Simulation summary

| formula | symmetry | case | method | result |
|---|---|---|---|---|
| orthorhombic NbNiOs | Pnma | (0 1 2)-oriented surface, without spin polarization | r2SCAN | work function φ 4.4 eV |
| alpha-germanium(II) telluride | - | - | AMSET without the carriers' screening of phonons (r²SCAN's bands fitted to HSE06's, with spin-orbit coupling) | Seebeck coefficient calculated with AMSET at 300 K and a hole concentration of 10¹⁹ cm⁻³ 249 μV K⁻¹; intrinsic hole–polar-phonon scattering rate at 300 K 14.9 per ps |